rev-vdW-DF2 predicts that a neutral Li-on-Ta antisite defect in ferroelectric lithium tantalate (space group No. 161) (pure-element reservoirs, 40-atom supercell) (remark: doubtful: it includes the strain energy of another functional's geometry) has a formation energy of 13.9 eV.
rVV10 predicts that the neutral S vacancy (site 4 of 5) in ordered W0.5Mo0.5S1.25Se0.75 (space group No. 156) (pure-element reservoirs, 36-atom supercell) has a formation energy of 3.3 eV.
LAK gives a neutral Ti-on-Zr antisite defect in ordered Zr0.5Ti0.5O2 (space group No. 30) (pure-element reservoirs, 24-atom supercell) (remark: doubtful: it includes the strain energy of another functional's geometry) a formation energy of 1.4 eV.
PBE predicts that a neutral Al vacancy in GaAlNAs (space group R3m) (28-atom cell, from the pure elements) has a formation energy of 0.5 eV.